Formula, System, Functional, Te effective coordination number, Mean interatomic distance from Te to its bonded neighbors [Å], Zr effective coordination number, Mean interatomic distance from Zr to its bonded neighbors [Å], O effective coordination number, Mean interatomic distance from O to its bonded neighbors [Å]
antipolar Pbca-ZrO2 with 12.5% of the host cations replaced by tellurium, "stress-free, one quasi-random Zr28Te4O64 cell", r2SCAN+rVV10, 4.6, 2.074, 6.8, 2.154, 3.3, 2.146